Computed values

crystal & symmetry & case & method & remark & result \\
\hline
hafnium(IV) telluride (HfTe$_2$) & No. 186 & - & r2SCAN+D3(BJ) & doubtful & volume 31 Å³ per atom \\
TiIn$_3$C$_3$ & No. 194 & on the lattice of ScIn3C3 & HSE06 & - & largest spin moment on one atom 0.805 μB \\
TiIn$_2$AlO$_6$ & No. 146 & +1% biaxial strain in the (0001) plane & r2SCAN-L & - & density of states within about 0.2 eV of the Fermi level 0.440 states/eV per atom; spin polarisation near the Fermi level 92.81 %; largest spin moment on one atom 0.741 μB \\
Pd$_5$AuBi & No. 123 & - & PBEsol+DMFT & - & calculated band gap 0.0 eV \\
pyrite-type GeN2 & Pa-3 & - & r2SCAN & doubtful & hole mass (harmonic mean over directions) 0.491 m_e \\
CuNbO$_3$ & No. 14 & -2% biaxial strain in the (001) plane & r2SCAN & - & lattice constant a 5.529 Å; lattice constant b 5.023 Å; lattice constant c 7.893 Å; density 6.220 g/cm³; mean distance to the nearest neighbour 1.909 Å; shortest distance from O to its first shell of neighbours 1.862 Å \\
Fe$_3$Pb & No. 194 & on the lattice of Fe3Sn & PBEsol & - & net magnetic moment 1.7 μB per atom \\
Cu$_4$Lu$_4$Se$_7$S & No. 44 & - & PBEsol & - & hole mass (harmonic mean over directions) 1.098 m_e \\